Simulation summary

- Ba2Bi2O5 in P21/c, no. 14: r2SCAN meta-GGA mean distance from Bi to its 4 nearest neighbours 2.217 Å